First-principles data

DFT-r2SCAN predicts that Sn_Ag⁰ (site 1 of 3) in monoclinic Ag3Cu3Sn2 (#6) (cell size N_atoms = 32) has a mean radial shift ⟨Δr⟩ of the defect's first neighbours (negative if inward) of 0.059 angstrom and a maximum host-atom displacement Δr_max of 0.140 angstrom.